DFT results

At the hybrid DFT (HSE06) level, the Ir_Co defect (6-fold site) in Hf4Co7Ge6 [Im-3m, cubic] (1 in every 14 substituted) shows an energy of substitution of -1.84 eV.

At the DFT (r2SCAN) level, the (110) surface plane of FePt2Au [P4/mmm, tetragonal] (5.9 Å slab) shows an E_vac − E_F of 5.20 eV.

According to hybrid DFT (HSE06), the neutral V_Cs defect in CsH6AsC2Se2 [C2/c, monoclinic] (periodic cell with 48 atoms) has a theoretical widest band gap in the vicinity of the Fermi level of 3.143 eV and a cell spin magnetic moment of 1 μB.

According to DFT (r2SCAN), LaCuAlSi2 [I-4m2] has an E_form of -0.51 eV per atom.

At the hybrid DFT (HSE06) level, the (110) surface plane of Ir2CoZn [P4mm, tetragonal] (7.6 Å slab) shows a theoretical energy band gap of 0.00 eV.

At the DFT (r2SCAN) level, a thin (001)-oriented layer of CoNi (~8 Å slab cut parallel to {10-11} of the hexagonal parent structure, with Ir occupying the outermost Co sites) shows a theoretical energy band gap of 0.00 eV.

According to vdW-DF, Cd5ZnS4Se2 [Pmm2, orthorhombic] has a volume of 27.1 Å³ per atom.

According to HSE06+D3(BJ), Ga8Se3S5 [Cm, monoclinic] has a theoretical energy band gap of 2.14 eV.